Calculated properties

Ga-Zn-O in the amorphous phase (Ga:Zn at. ratio 2:1), O atom (bonded to 2 Ga and 1 Zn; 2.93 Å from the defect) at an O vacancy (charge +2; the missing O was bonded to 3 Ga; nearest metals Ga at 2.4 Å, Ga at 2.5 Å, Ga at 2.6 Å, Ga at 2.8 Å and Zn at 3.0 Å) by DFT (r2SCAN) (remark: such values missed their lab check; a learned potential made the glass; includes a lasting rearrangement of the glass) -> electric quadrupole coupling constant C_Q of the O-17 nucleus 5.62 MHz, asymmetry ηQ of the quadrupole coupling tensor 0.08
In2S3 (monolayer, structure type α-In2Se3), under -1% biaxial strain, relaxed from a polar initial structure, fourfold-coordinated metal at the bottom and sixfold-coordinated metal on top by DFT-PBEsol (remark: not checked against measurements; another form is lower than the polar one) -> a 3.822 Å, thickness d (outermost atomic plane to outermost atomic plane) 6.40 Å, height of the middle anion above the metals' mean 0.384 Å, out-of-plane dipole moment per unit area P_2D (positive upward) -13.42 pC/m, electrostatic potential offset of the upper vacuum from the lower vacuum -1.515 V, mean in-plane 2D stress (positive if tensile) -1.15 N/m
BAs [#216], 30° Shockley partial dislocation, Burgers vector 1/6⟨112⟩, line along ⟨110⟩, glide plane (111), core structure: glide set, with its core atoms paired along the line, dipole array with cores 16 Å apart by HSE06 on r2SCAN geometries (remark: not checked against measurements) -> average line energy of the As- and B-terminated dislocation cores, sum of core, elastic strain and fault terms 0.691 eV/Å
gas-phase dissociative ionization e⁻ + BCl(OEt) → BCl + OEt⁺ (rearranged) + 2 e⁻ by CCSD(T)//ωB97X-D3(BJ) (remark: not checked against measurements) -> 0 K thermochemical limit for the reaction 10.35 eV
amorphous In-Ga-Zn oxide (In:Ga:Zn = 4:2:3), O atom (bonded to 3 In and 1 Zn; 2.88 Å from the defect) at an O vacancy holding one H (charge +1; as H on metal; the missing O was bonded to 2 In and 2 Ga; nearest metals Ga at 1.8 Å, Ga at 2.1 Å, In at 2.5 Å, In at 2.5 Å and Zn at 3.2 Å) by HSE06 on r2SCAN geometries (remark: such values missed their lab check; a learned potential made the glass) -> electric quadrupole coupling constant C_Q of the O-17 nucleus -2.16 MHz
α-Al2O3 [R-3c], Sr on Al's site, charge -1, Sr relaxed off the site, no free-carrier scattering, 1e20 defects/cm³ by PBEsol (partly with r2SCAN force constants) + T-matrix and Boltzmann transport (remark: the same calculation in r2SCAN missed its lab check on dopants that give free carriers) -> average defect scattering rate of 2 THz phonons from mass contrast alone 0.51 ns⁻¹, average defect scattering rate of 3 THz phonons from mass contrast alone 3.8 ns⁻¹, average defect scattering rate of 4 THz phonons from mass contrast alone 24 ns⁻¹, average defect scattering rate of 6 THz phonons from mass contrast alone 170 ns⁻¹, average defect scattering rate of 8 THz phonons from mass contrast alone 76 ns⁻¹, average defect scattering rate of 12 THz phonons from mass contrast alone 37 ns⁻¹
amorphous indium gallium zinc oxide with an atomic ratio of In:Ga:Zn = 2:1:3, In atom (with a share of the trapped electrons; neighbours O at 2.12, 2.12, 2.17 and 2.21 Å; nearest metal Ga at 2.83 Å; 1.94 Å from the defect) at an O vacancy (charge 0; the missing O was bonded to 1 In, 2 Ga and 1 Zn; nearest metals Ga at 1.5 Å, In at 1.9 Å, Zn at 2.0 Å, Ga at 2.4 Å and In at 3.2 Å) by r2SCAN ΔSCF (remark: not checked against measurements; a learned potential made the glass) -> In 3d core-level shift (CLS) from the mean In binding energy in the pristine film -0.33 eV
reaction MoHCp(CO)3* + O* → MoH(cyclo[CCHCHCHCH])(CO)3* + OH* on Mo(110) by harmonic transition-state theory on r2SCAN+rVV10//rev-vdW-DF2 (remark: the same calculation in rev-vdW-DF2 missed its lab check on barriers; a much lower path may exist) -> log10 of the forward reaction rate per site in s⁻¹ at unit coverages and 200 °C -18.3, log10 of the forward reaction rate per site in s⁻¹ at unit coverages and 300 °C -12.7, log10 of the forward reaction rate per site in s⁻¹ at unit coverages and 400 °C -8.7, log10 of the reverse reaction rate per site in s⁻¹ at unit coverages and 300 °C -5.4
gas-phase ion-pair formation e⁻ + SnMe(OH)3 → SnMe(OH)2⁺ + OH⁻ + e⁻ by r2SCAN-D4//ωB97X-D3(BJ) (remark: not checked against measurements) -> 0 K thermochemical limit for the reaction 9.42 eV
In-Ga-O in the amorphous phase (In:Ga at. ratio 1:2), O atom (bonded to 1 In and 2 Ga; 2.71 Å from the defect) at an O vacancy holding one H (charge -1; as H on metal; the missing O was bonded to 4 Ga; nearest metals Ga at 1.7 Å, Ga at 2.0 Å, Ga at 2.2 Å, Ga at 2.2 Å and Ga at 3.3 Å) by DFT (r2SCAN) (remark: not checked against measurements; a learned potential made the glass; it may ionize in a larger cell; metals trap two of the electrons, and in HSE06 such forms are almost never as stable as charge +1; without the cell's charged background, about 0.2 eV higher per unit of positive charge; with the core hole its sign may differ) -> O 1s binding energy shift without final-state effects, relative to the O average in the defect-free film 0.33 eV, ΔEB(O 1s, initial state) with respect to the same site in the defect-free cell -0.06 eV
isolated neutral Cr–Br diatomic system, lowest electronic state found, relative to the separated-atom limit by scalar-relativistic LDA (remark: not checked against measurements) -> energy relative to the separated atoms at R = 1.2 Å 44.89 eV, energy relative to the separated atoms at R = 1.3 Å 27.86 eV, energy relative to the separated atoms at R = 1.4 Å 16.84 eV, energy relative to the separated atoms at R = 1.5 Å 9.436 eV, energy relative to the separated atoms at R = 1.6 Å 4.424 eV, energy relative to the separated atoms at R = 1.8 Å -1.085 eV
isolated neutral Mn–I diatomic system, lowest electronic state found, relative to the separated-atom limit by scalar-relativistic r2SCAN (remark: not checked against measurements) -> energy relative to the separated atoms at R = 0.7 Å 648.7 eV, energy relative to the separated atoms at R = 0.8 Å 403.7 eV, energy relative to the separated atoms at R = 0.9 Å 260.3 eV, energy relative to the separated atoms at R = 1 Å 169.3 eV, energy relative to the separated atoms at R = 1.1 Å 108.9 eV, energy relative to the separated atoms at R = 1.2 Å 71.69 eV